| formula | space group | theory | remark | result |
|---|---|---|---|---|
| tetragonal Mg-Hf-Ni-Bi compound MgHfNi2Bi2 | I-42d | HSE06 + spin-orbit coupling | - | intrinsic charge-carrier density (ni, 300 K) 1.3e+17 cm^-3; intrinsic charge-carrier density (ni, 600 K) 4.6e+18 cm^-3; intrinsic charge-carrier density (ni, 900 K) 2.1e+19 cm^-3 |
| tetragonal ClLaTe | P4/nmm | r2SCAN + spin-orbit coupling | The undoped crystal's own electrons and holes change the coefficient by 10 μV/K or more up to 10¹⁹ per cm³ at 900 K, and the second set's often at heavier doping and lower temperature too. Those values hang on the gap, and on giving electrons and holes the same relaxation time. r2SCAN usually makes a gap too narrow. HSE06 gives these bands a gap of 0.89 eV | intrinsic charge-carrier density (ni, 600 K) 4.7e+16 cm^-3; intrinsic charge-carrier density (ni, 900 K) 8.9e+17 cm^-3 |
| CdGa2SnAs4 | I-42m | HSE06 + spin-orbit coupling | - | intrinsic charge-carrier density (ni, 300 K) 1.4e+13 cm^-3; intrinsic charge-carrier density (ni, 600 K) 1.6e+16 cm^-3; intrinsic charge-carrier density (ni, 900 K) 2.3e+17 cm^-3 |
| orthorhombic CdCu2Se2SnTe2 | Fmm2 | HSE06 + spin-orbit coupling | - | intrinsic charge-carrier density (ni, 300 K) 1.1e+15 cm^-3; intrinsic charge-carrier density (ni, 600 K) 2.5e+17 cm^-3; intrinsic charge-carrier density (ni, 900 K) 2.2e+18 cm^-3 |
| SrYCuTe3 | Cmcm | r2SCAN + spin-orbit coupling | The undoped crystal's own electrons and holes change the coefficient by 10 μV/K or more up to 10¹⁹ per cm³ at 900 K, and the second set's often at heavier doping and lower temperature too. Those values hang on the gap, and on giving electrons and holes the same relaxation time. r2SCAN usually makes a gap too narrow. HSE06 gives these bands a gap of 0.97 eV | intrinsic charge-carrier density (ni, 600 K) 5.6e+16 cm^-3; intrinsic charge-carrier density (ni, 900 K) 9.8e+17 cm^-3 |
| rhombohedral CdIn4Sb4Se | R3m | r2SCAN + spin-orbit coupling | The undoped crystal's own electrons and holes change the coefficient by 10 μV/K or more up to 10¹⁸ per cm³ at 300 K, up to 10¹⁹ at 600 K and up to 10²⁰ at 900 K, and the second set's often at heavier doping and lower temperature too. Those values, of which some even have their sign reversed, hang on the gap, and on giving electrons and holes the same relaxation time. r2SCAN can close a real gap. HSE06 gives these bands a gap of 0.09 eV | intrinsic charge-carrier density (ni, 300 K) 6.5e+17 cm^-3; intrinsic charge-carrier density (ni, 600 K) 2.3e+18 cm^-3; intrinsic charge-carrier density (ni, 900 K) 5.7e+18 cm^-3 |
| monoclinic strontium tin bismuth phosphide (Sr2SnBiP) | P21/m | r2SCAN + spin-orbit coupling | The undoped crystal's own electrons and holes change the coefficient by 10 μV/K or more up to 10¹⁹ per cm³ at 600 K and up to 10²⁰ at 900 K, and the second set's often at heavier doping and lower temperature too. Those values, of which some even have their sign reversed, hang on the gap, and on giving electrons and holes the same relaxation time. r2SCAN usually makes a gap too narrow. HSE06 gives these bands a gap of 0.40 eV | intrinsic charge-carrier density (ni, 300 K) 1.9e+16 cm^-3; intrinsic charge-carrier density (ni, 600 K) 1.2e+18 cm^-3; intrinsic charge-carrier density (ni, 900 K) 7.2e+18 cm^-3 |
| Sc2Te3 | P21/m | r2SCAN + spin-orbit coupling | The undoped crystal's own electrons and holes change the coefficient by 10 μV/K or more up to 10¹⁸ per cm³ at 300 K, up to 10¹⁹ at 600 K and up to 10²⁰ at 900 K, and the second set's often at heavier doping and lower temperature too. Those values hang on the gap, and on giving electrons and holes the same relaxation time. r2SCAN usually makes a gap too narrow. HSE06 gives these bands a gap of 0.56 eV | intrinsic charge-carrier density (ni, 300 K) 2.5e+17 cm^-3; intrinsic charge-carrier density (ni, 600 K) 7.2e+18 cm^-3; intrinsic charge-carrier density (ni, 900 K) 3e+19 cm^-3 |
| cubic S2Ti | - | r2SCAN + spin-orbit coupling | The undoped crystal's own electrons and holes change the coefficient by 10 μV/K or more up to 10¹⁹ per cm³ at 300 K, up to 10²⁰ at 600 K and up to 10²⁰ at 900 K, and the second set's often at heavier doping and lower temperature too. Those values, of which some even have their sign reversed, hang on the gap, and on giving electrons and holes the same relaxation time. r2SCAN usually makes a gap too narrow. HSE06 gives these bands a gap of 0.23 eV | intrinsic charge-carrier density (ni, 300 K) 1.3e+19 cm^-3; intrinsic charge-carrier density (ni, 600 K) 5e+19 cm^-3; intrinsic charge-carrier density (ni, 900 K) 1.2e+20 cm^-3 |
| monoclinic tantalum palladium selenide (Ta2PdSe6) | C2/m | HSE06 + spin-orbit coupling | - | intrinsic charge-carrier density (ni, 300 K) 3.2e+20 cm^-3; intrinsic charge-carrier density (ni, 600 K) 3.5e+20 cm^-3; intrinsic charge-carrier density (ni, 900 K) 4e+20 cm^-3 |
| monoclinic As4Ni3PdTiZr2 | Pm | r2SCAN + spin-orbit coupling | The undoped crystal's own electrons and holes change the coefficient by 10 μV/K or more up to 10²⁰ per cm³ at 300 K, up to 10²¹ at 600 K and up to 10²¹ at 900 K, and the second set's often at heavier doping and lower temperature too. Those values, of which some even have their sign reversed, hang on the overlap, and on giving electrons and holes the same relaxation time. r2SCAN can close a real gap. HSE06 gives these bands no gap | intrinsic charge-carrier density (ni, 300 K) 2.2e+20 cm^-3; intrinsic charge-carrier density (ni, 600 K) 4.1e+20 cm^-3; intrinsic charge-carrier density (ni, 900 K) 7e+20 cm^-3 |
| tetragonal silver cadmium indium selenide (AgCd2InSe4) | I-42m | HSE06 + spin-orbit coupling | - | intrinsic charge-carrier density (ni, 600 K) 2.2e+14 cm^-3; intrinsic charge-carrier density (ni, 900 K) 1.9e+16 cm^-3 |
| hexagonal InSSeY | P-6m2 | r2SCAN + spin-orbit coupling | The undoped crystal's own electrons and holes change the coefficient by 10 μV/K or more up to 10¹⁸ per cm³ at 900 K, and the second set's often at heavier doping and lower temperature too. Those values hang on the gap, and on giving electrons and holes the same relaxation time. r2SCAN usually makes a gap too narrow. HSE06 gives these bands a gap of 1.16 eV | intrinsic charge-carrier density (ni, 600 K) 4.9e+15 cm^-3; intrinsic charge-carrier density (ni, 900 K) 2.2e+17 cm^-3 |
| HfZrTiNi2Pd2As4 | Pm | r2SCAN + spin-orbit coupling | The undoped crystal's own electrons and holes change the coefficient by 10 μV/K or more up to 10²⁰ per cm³ at 300 K, up to 10²¹ at 600 K and up to 10²¹ at 900 K, and the second set's often at heavier doping and lower temperature too. Those values, of which some even have their sign reversed, hang on the overlap, and on giving electrons and holes the same relaxation time. r2SCAN can close a real gap. HSE06 gives these bands no gap | intrinsic charge-carrier density (ni, 300 K) 1.6e+20 cm^-3; intrinsic charge-carrier density (ni, 600 K) 3.2e+20 cm^-3; intrinsic charge-carrier density (ni, 900 K) 5.8e+20 cm^-3 |
| monoclinic mercury cadmium selenide (HgCd2Se3) | Cc | r2SCAN + spin-orbit coupling | The undoped crystal's own electrons and holes change the coefficient by 10 μV/K or more up to 10¹⁸ per cm³ at 600 K and up to 10¹⁹ at 900 K, and the second set's often at heavier doping and lower temperature too. Those values, of which some even have their sign reversed, hang on the gap, and on giving electrons and holes the same relaxation time. r2SCAN usually makes a gap too narrow. HSE06 gives these bands a gap of 0.81 eV | intrinsic charge-carrier density (ni, 300 K) 2e+15 cm^-3; intrinsic charge-carrier density (ni, 600 K) 2.4e+17 cm^-3; intrinsic charge-carrier density (ni, 900 K) 1.6e+18 cm^-3 |
| monoclinic rubidium telluride (Rb2Te5) | C2/m | r2SCAN + spin-orbit coupling | The undoped crystal's own electrons and holes change the coefficient by 10 μV/K or more up to 10¹⁸ per cm³ at 600 K and up to 10¹⁹ at 900 K, and the second set's often at heavier doping and lower temperature too. Those values, of which some even have their sign reversed, hang on the gap, and on giving electrons and holes the same relaxation time. r2SCAN usually makes a gap too narrow. HSE06 gives these bands a gap of 0.76 eV | intrinsic charge-carrier density (ni, 300 K) 2.6e+15 cm^-3; intrinsic charge-carrier density (ni, 600 K) 6.7e+17 cm^-3; intrinsic charge-carrier density (ni, 900 K) 6.5e+18 cm^-3 |
| rhombohedral rhodium indium lead sulfide (Rh3InPbS2) | R-3m | HSE06 + spin-orbit coupling | - | intrinsic charge-carrier density (ni, 300 K) 5.1e+20 cm^-3; intrinsic charge-carrier density (ni, 600 K) 5.6e+20 cm^-3; intrinsic charge-carrier density (ni, 900 K) 6.3e+20 cm^-3 |
| tetragonal barium calcium bismuth selenide (Ba2Ca2Bi2Se) | I4/mmm | r2SCAN + spin-orbit coupling | The undoped crystal's own electrons and holes change the coefficient by 10 μV/K or more up to 10¹⁸ per cm³ at 600 K and up to 10¹⁹ at 900 K, and the second set's often at heavier doping and lower temperature too. Those values hang on the gap, and on giving electrons and holes the same relaxation time. r2SCAN usually makes a gap too narrow. HSE06 gives these bands a gap of 0.45 eV | intrinsic charge-carrier density (ni, 300 K) 9.7e+15 cm^-3; intrinsic charge-carrier density (ni, 600 K) 8.8e+17 cm^-3; intrinsic charge-carrier density (ni, 900 K) 5.6e+18 cm^-3 |
| rhombohedral silver tin phosphide (Ag4SnP10) | R3m | HSE06 + spin-orbit coupling | - | intrinsic charge-carrier density (ni, 300 K) 2.6e+18 cm^-3; intrinsic charge-carrier density (ni, 600 K) 7.7e+18 cm^-3; intrinsic charge-carrier density (ni, 900 K) 1.5e+19 cm^-3 |
| orthorhombic strontium zinc arsenide (Sr2ZnAs2) | Cmc21 | HSE06 + spin-orbit coupling | - | intrinsic charge-carrier density (ni, 600 K) 2.4e+14 cm^-3; intrinsic charge-carrier density (ni, 900 K) 2.2e+16 cm^-3 |
| tetragonal silver indium gallium selenide (Ag2InGaSe4) | I-4 | HSE06 + spin-orbit coupling | - | intrinsic charge-carrier density (ni, 600 K) 1.9e+14 cm^-3; intrinsic charge-carrier density (ni, 900 K) 1.8e+16 cm^-3 |
| monoclinic AsPRh | P21/c | HSE06 + spin-orbit coupling | - | intrinsic charge-carrier density (ni, 600 K) 4.5e+16 cm^-3; intrinsic charge-carrier density (ni, 900 K) 1.4e+18 cm^-3 |
| Y2ScN3 | P-3m1 | r2SCAN + spin-orbit coupling | The undoped crystal's own electrons and holes change the coefficient by 10 μV/K or more up to 10¹⁹ per cm³ at 600 K and up to 10¹⁹ at 900 K, and the second set's often at heavier doping and lower temperature too. Those values, of which some even have their sign reversed, hang on the gap, and on giving electrons and holes the same relaxation time. r2SCAN usually makes a gap too narrow. HSE06 gives these bands a gap of 0.98 eV | intrinsic charge-carrier density (ni, 300 K) 2.3e+15 cm^-3; intrinsic charge-carrier density (ni, 600 K) 6.2e+17 cm^-3; intrinsic charge-carrier density (ni, 900 K) 5.5e+18 cm^-3 |
| triclinic Ge3Si13 | P1 | r2SCAN + spin-orbit coupling | The undoped crystal's own electrons and holes change the coefficient by 10 μV/K or more up to 10¹⁹ per cm³ at 900 K, and the second set's often at heavier doping and lower temperature too. Those values hang on the gap, and on giving electrons and holes the same relaxation time. r2SCAN usually makes a gap too narrow. HSE06 gives these bands a gap of 1.07 eV | intrinsic charge-carrier density (ni, 600 K) 6e+16 cm^-3; intrinsic charge-carrier density (ni, 900 K) 1.3e+18 cm^-3 |
| Bi8Te9 | R-3m | r2SCAN + spin-orbit coupling | The undoped crystal's own electrons and holes change the coefficient by 10 μV/K or more up to 10²⁰ per cm³ at 300 K, up to 10²⁰ at 600 K and up to 10²⁰ at 900 K, and the second set's often at heavier doping and lower temperature too. Those values, of which some even have their sign reversed, hang on the overlap, and on giving electrons and holes the same relaxation time. r2SCAN can close a real gap. HSE06 gives these bands no gap | intrinsic charge-carrier density (ni, 300 K) 4.3e+19 cm^-3; intrinsic charge-carrier density (ni, 600 K) 7.6e+19 cm^-3; intrinsic charge-carrier density (ni, 900 K) 1.2e+20 cm^-3 |
| α-O3W | P4/ncc | r2SCAN + spin-orbit coupling | The undoped crystal's own electrons and holes change the coefficient by 10 μV/K or more up to 10¹⁸ per cm³ at 900 K, and the second set's often at heavier doping and lower temperature too. Those values hang on the gap, and on giving electrons and holes the same relaxation time. r2SCAN usually makes a gap too narrow. HSE06 gives these bands a gap of 2.33 eV | intrinsic charge-carrier density (ni, 900 K) 5.2e+16 cm^-3 |
| BaAg2SiSe4 | I-42m | HSE06 + spin-orbit coupling | - | intrinsic charge-carrier density (ni, 600 K) 9.3e+13 cm^-3; intrinsic charge-carrier density (ni, 900 K) 8.9e+15 cm^-3 |
| triclinic AlCu2InSSe3 | P1 | r2SCAN + spin-orbit coupling | The undoped crystal's own electrons and holes change the coefficient by 10 μV/K or more up to 10¹⁹ per cm³ at 900 K, and the second set's often at heavier doping and lower temperature too. Those values hang on the gap, and on giving electrons and holes the same relaxation time. r2SCAN usually makes a gap too narrow. HSE06 gives these bands a gap of 1.55 eV | intrinsic charge-carrier density (ni, 600 K) 1.4e+16 cm^-3; intrinsic charge-carrier density (ni, 900 K) 4e+17 cm^-3 |
| InSbTe3 | P21/m | r2SCAN + spin-orbit coupling | The undoped crystal's own electrons and holes change the coefficient by 10 μV/K or more up to 10²⁰ per cm³ at 300 K, up to 10²¹ at 600 K and up to 10²¹ at 900 K, and the second set's often at heavier doping and lower temperature too. Those values, of which some even have their sign reversed, hang on the overlap, and on giving electrons and holes the same relaxation time. r2SCAN can close a real gap. HSE06 gives these bands no gap | intrinsic charge-carrier density (ni, 300 K) 6.3e+19 cm^-3; intrinsic charge-carrier density (ni, 600 K) 1.2e+20 cm^-3; intrinsic charge-carrier density (ni, 900 K) 2e+20 cm^-3 |
| D024 HfPt3 | - | r2SCAN + spin-orbit coupling | The undoped crystal's own electrons and holes change the coefficient by 10 μV/K or more up to 10²⁰ per cm³ at 300 K, up to 10²¹ at 600 K and up to 10²¹ at 900 K, and the second set's often at heavier doping and lower temperature too. Those values, of which some even have their sign reversed, hang on the overlap, and on giving electrons and holes the same relaxation time. HSE06 gives these bands no gap | intrinsic charge-carrier density (ni, 300 K) 3.8e+20 cm^-3; intrinsic charge-carrier density (ni, 600 K) 4.2e+20 cm^-3; intrinsic charge-carrier density (ni, 900 K) 5.4e+20 cm^-3 |
| cubic niobium rhodium germanide (NbRhGe) | F-43m | r2SCAN + spin-orbit coupling | The undoped crystal's own electrons and holes change the coefficient by 10 μV/K or more up to 10¹⁹ per cm³ at 900 K, and the second set's often at heavier doping and lower temperature too. Those values hang on the gap, and on giving electrons and holes the same relaxation time. HSE06 gives these bands a gap of 1.33 eV | intrinsic charge-carrier density (ni, 600 K) 1.7e+16 cm^-3; intrinsic charge-carrier density (ni, 900 K) 7.2e+17 cm^-3 |
| orthorhombic BiLa3O4Se3 | Amm2 | r2SCAN + spin-orbit coupling | - | intrinsic charge-carrier density (ni, 900 K) 2.3e+16 cm^-3 |